Simulation summary

AgAuCu₃In intermetallic (P-3m1), P-3m1-type order, 0% pairs of dissimilar atoms
functional: HSE
remark: doubtful: it includes the strain energy of another functional's geometry
energy relative to the P3m1 order: 25.04 meV/atom

Th2NAsO (P2/m)
functional: r²SCAN
energy relative to the P3m1 order: 0.456 meV/atom

In4Sn4BiSb3 (Cm)
functional: PET-MAD-S 1.6 (machine-learned potential)
energy relative to the P3m1 order: -0.090 meV/atom

hafnium aluminum niobium nitride (HfAlNbN₃) (P-3m1), P-3m1-type order, 0% pairs of dissimilar atoms
functional: PET-OMAD-S (machine-learned potential)
energy relative to the P3m1 order: -14.82 meV/atom

Nb₃TiSi₂Sn₂ (P-6m2)
functional: SCAN
remark: doubtful: it includes the strain energy of another functional's geometry
energy relative to the P3m1 order: 0.187 meV/atom

Ti3VAl2N2 (P-6m2)
functional: HSE
remark: doubtful: it includes the strain energy of another functional's geometry
energy relative to the P3m1 order: 1.397 meV/atom

Hf₃ZrSb₂As₂ (P-6m2)
functional: optPBE-vdW
remark: doubtful: it includes the strain energy of another functional's geometry
energy relative to the P3m1 order: -0.008 meV/atom

hafnium titanium bismuth arsenide (Hf₃TiBi₂As₂) (P-6m2)
functional: HSE
remark: doubtful: it includes the strain energy of another functional's geometry
energy relative to the P3m1 order: 1.628 meV/atom

hafnium titanium phosphide (Hf₃TiP₄) (P-3m1)
functional: WC
remark: doubtful: it includes the strain energy of another functional's geometry
energy relative to the P3m1 order: 2.717 meV/atom

IrCoCu₂Al₆ intermetallic (P-3m1), P-3m1-type order, 0% pairs of dissimilar atoms
functional: MACE-MPA-0 (machine-learned potential)
energy relative to the P3m1 order: 0.578 meV/atom

Mg₂SeTe (Pmc2₁), Pm-type order, 67% pairs of dissimilar atoms
functional: r²SCAN
remark: doubtful: a label or description may not fit the structure that was computed
energy relative to the P3m1 order: -13.49 meV/atom

zirconium niobium gallium carbide (Zr₃NbGa₂C₂) (P-3m1), P-3m1-type order, 17% pairs of dissimilar atoms
functional: OFR2
remark: doubtful: it includes the strain energy of another functional's geometry
energy relative to the P3m1 order: -0.189 meV/atom

hafnium zirconium indium carbide (Hf₃ZrIn₂C₂) (P-3m1), P-3m1-type order, 0% pairs of dissimilar atoms
functional: PET-OMat-S (machine-learned potential)
energy relative to the P3m1 order: 0.113 meV/atom

hafnium zirconium phosphide (HfZr₃P₄) (P-6m2)
functional: vdW-DF-C09
remark: doubtful: it includes the strain energy of another functional's geometry
energy relative to the P3m1 order: 0.031 meV/atom

Hf₃ZrC₂S₂ (P-6m2), P-6m2-type order, 15% pairs of dissimilar atoms
functional: PET-OMat-S (machine-learned potential)
energy relative to the P3m1 order: 0.628 meV/atom

magnesium mercury cadmium selenide (Mg₂HgCdSe₄) (P3)
functional: MS0
remark: doubtful: it includes the strain energy of another functional's geometry
energy relative to the P3m1 order: 0.315 meV/atom

WSSe (P-6m2), P-6m2-type order, 0% pairs of dissimilar atoms
functional: rev-vdW-DF2
energy relative to the P3m1 order: 2.108 meV/atom

Pb3SnCd2Te6 (P-3m1), P-3m1 order with 17% unlike pairs
functional: HSE
energy relative to the P3m1 order: 0.058 meV/atom

hafnium zirconium lead arsenide (HfZr₃Pb₂As₂) (P-3m1), P-3m1-type order, 0% pairs of dissimilar atoms
functional: r2SCAN+rVV10+SOC
remark: doubtful: it includes the strain energy of another functional's geometry
energy relative to the P3m1 order: 0.872 meV/atom

Hf₃NbC₂Si₂ (P-3m1), P-3m1-type order, 0% pairs of dissimilar atoms
functional: r²SCAN
remark: doubtful
energy relative to the P3m1 order: -5.710 meV/atom

TiAlN2 (Cm)
functional: r2SCAN-L
remark: doubtful: it includes the strain energy of another functional's geometry
energy relative to the P3m1 order: -68.28 meV/atom

ScHf₃C₂Te₂ (P-6m2)
functional: HSE
remark: doubtful: it includes the strain energy of another functional's geometry
energy relative to the P3m1 order: -0.677 meV/atom

Ti3VC2P2 (P-6m2), P-6m2 order with 15% unlike pairs
functional: TM
remark: doubtful: it includes the strain energy of another functional's geometry
energy relative to the P3m1 order: 4.503 meV/atom

vanadium manganese gallium carbide (V₃MnGa₂C₂) (P-3m1), P-3m1-type order, 17% pairs of dissimilar atoms
functional: optB88-vdW
remark: doubtful: it includes the strain energy of another functional's geometry
energy relative to the P3m1 order: 0.265 meV/atom